Simulation summary

| crystal | case | method | remark | result |
|---|---|---|---|---|
| gas-phase dissociative ionization e⁻ + AcOnBu → CH3CH2CH2CH2O⁺ (rearranged) + CH3CO + 2 e⁻ | parent molecule: butyl acetate | r2SCAN-D4//ωB97X-D3(BJ) | - | thermochemical threshold at 0 K 10.17 eV |
| Ni-substituting Mn at the [001] symmetric tilt Σ5 (310) grain boundary in CsCl-type NiAl | 0.78 nm² per solute atom | GGA-PBEsol | not checked against measurements | Rice-Wang change in cleavage work per impurity atom (negative when embrittling), impurity left in place on cleavage 0.44 eV |